First-principles data

When a 6-atom Sb nanocluster on a single-layer 1T-HfS2 nanosheet (most stable configuration found, no reaction with the surface) is calculated with r2SCAN+rVV10 (remark: this method missed its lab check), the −E_form per atom of the adsorbed cluster, relative to isolated adatoms (positive = stable) is 1.87 eV, the energy required to detach a single atom from the cluster onto the bare surface as an isolated adatom is 1.97 eV, the mean adsorption energy per atom relative to free atoms (positive = exothermic) is 2.35 eV, the fragmentation energy into adsorbed clusters of 4 and 2 atoms is 1.35 eV and the fragmentation energy into adsorbed clusters of 3 and 3 atoms is 1.77 eV. We ran r2SCAN+rVV10 on (Ba, W)-codoped t-HfO2 (P42/nmc) with dopants on 3.12% and 3.12% of cation sites, respectively (fully relaxed, single Hf30BaWO64 SQS) (remark: this method missed its lab check; the tetragonal cell is distorted, and is tetragonal only on average) and found that its ΔE vs. Pca2_1 is 42.2 meV per formula unit. We ran r2SCAN+rVV10 on the etch step (*Ge)SiH3 + H2O(g) → *GeH + SiH3(OH)(g) (H2O breaking the last Si-Ge back bond) on (111) surface of germanium with every outermost atom terminated by a single hydrogen atom (A_cell = 1.25 nm²) (remark: so low a frequency is only rough) and found that its lower bound for the imaginary wavenumber at the transition state is 171 1/cm. When the etch step (*N)3Si(NH2) + HF(g) + H2O(g) → (*N)2SiF(NH2) + *NH + H2O(g) (HF breaking the Si-N back bond, with H2O as the proton's relay) on a-Si3N4 with 4.3 NH2/nm² and 4.3 NH/nm² (four-coordinate Si site, Si-N = 1.73/1.73/1.79/1.79 Å in the initial state, 1.79 Å bond dissociates, 1.16 nm² periodic cell) is calculated with HSE06-D3(BJ)//r2SCAN+rVV10 (remark: r2SCAN+rVV10 missed its lab check on barriers; a higher saddle may lie on the way; a lower path may exist; its edge-sharing tetrahedra may be unusually reactive; one patch of a glass that a learned potential made; one site of one small amorphous model; the product has a lower form; the surface is metastable, as it has a lower form), the reverse activation barrier with respect to the adsorbed final state is 0.66 eV. When the band of the Hf-O stretch of OH bonded to Hf (mixed with the motion of the slab's own bonds; Hf-O stretch of O bonded to Hf and Si; 2 modes per cell) at the reacting site after the step O-Hf(C5H5)2Cl* + H2O → O-Hf(C5H5)2(OH)* + HCl (earlier: HfCp2Cl2 binds at O-H and loses Cl as HCl) on hydroxylated (101) face of α-cristobalite SiO2 with 4.9 OH nm⁻² present as single silanols (1.6 nm² per periodic cell) is calculated with r2SCAN+rVV10 (remark: such values missed their lab check in r2SCAN+rVV10; the product may have lower forms; less sure, as it couples to atoms that were held), the mean harmonic wavenumber weighted by IR intensity is 558 1/cm and the harmonic freq. (deuterated, H → D) is 542 1/cm. We ran r2SCAN+rVV10 on layered hexagonal GaN co-doped with 8.33 cat% Ca and 8.33 cat% Hf, held flat (epitaxially strained to the (0001) plane of the wurtzite phase at +2% biaxial strain, single Ga40Ca4Hf4N48 SQS) (remark: not checked against measurements) and found that its relative energy with respect to the wurtzite film is 345.9 meV per formula unit. When a Ga atom (with a share of the trapped electrons; neighbours O at 1.87, 1.99, 2.02 and 2.02 Å; nearest metal In at 2.96 Å; 1.79 Å from the defect) at an O vacancy (charge 0; the missing O was bonded to 3 In and 1 Ga; nearest metals Ga at 1.8 Å, In at 2.0 Å, In at 2.0 Å, In at 2.8 Å and In at 3.6 Å) in amorphous In-Ga oxide (In:Ga = 1:2) is calculated with r2SCAN ΔSCF (remark: not checked against measurements; a learned potential made the glass), the Ga 2p core-level shift (CLS) from the mean Ga binding energy in the pristine film is -0.03 eV. We ran transition-state theory with Eckart tunneling on r2SCAN-D4//ωB97X-D3(BJ) on the homogeneous gas reaction SiF4 + GeH2 → GeH2FSiF3 (bond insertion) (remark: the same calculation in ωB97M-V missed its lab check on rates; may be far slower at low pressure) and found that its log₁₀[k_∞(100 °C)/(cm³ molec⁻¹ s⁻¹)] is -16.8, its log₁₀[k_∞(200 °C)/(cm³ molec⁻¹ s⁻¹)] is -16.0, its log₁₀[k_∞(300 °C)/(cm³ molec⁻¹ s⁻¹)] is -15.4 and its log₁₀[k_∞(400 °C)/(cm³ molec⁻¹ s⁻¹)] is -14.9. We ran rev-vdW-DF2 on the bond-breaking step N2O* → NO* + N* on chlorine-precovered molybdenum (110), 8.9 Cl nm⁻² (slab cell with a surface area of 1.12 nm²) (remark: not checked against measurements; the layer rearranges into a higher form than its reference, and a lower one may exist; an adsorbed state may be short-lived) and found that its ΔE_r (each adsorbed species calculated separately) is -1.56 eV. We ran binary-encounter-Bethe (BEB) theory on G0W0 levels//ωB97X-D3(BJ) on gaseous CoFCl(tmeda) (name: chlorofluoro(tetramethylethylenediamine)cobalt) (remark: not checked against measurements) and found that its Maxwellian electron-impact ionization rate coefficient at T_e = 2 eV is 5.9e-16 m³/s, its Maxwellian electron-impact ionization rate coefficient at T_e = 3 eV is 4.8e-15 m³/s, its Maxwellian electron-impact ionization rate coefficient at T_e = 5 eV is 3.3e-14 m³/s and its Maxwellian electron-impact ionization rate coefficient at T_e = 10 eV is 1.8e-13 m³/s. When gaseous SeEtCl (name: chloro(ethyl)selenium) is calculated with binary-encounter-Bethe (BEB) theory on G0W0 levels//ωB97X-D3(BJ) (remark: this method missed its lab check), the maximum total electron-impact ionization cross section is 13.9 Å². When a Cl atom (bonded to Zn of the surface) of the adsorbed product of the step O-SnCl3* + H2O → O-SnCl2(OH)* + HCl (earlier: SnCl4 binds at O-H and loses Cl as HCl) on hydroxylated (0001) slab of wurtzite ZnO (bridging OH: 5.6 nm⁻²) (coverage 0.92 × 10¹⁴ cm⁻²) is calculated with HSE06 ΔSCF on r2SCAN+rVV10 geometries (remark: not checked against measurements; the slab has an unscreened polarization field; the product may have lower forms), the chemical shift ΔE_b of the chlorine 2p3/2 binding energy relative to chlorine bonded to tin in SnCl4 vapour is -4.86 eV.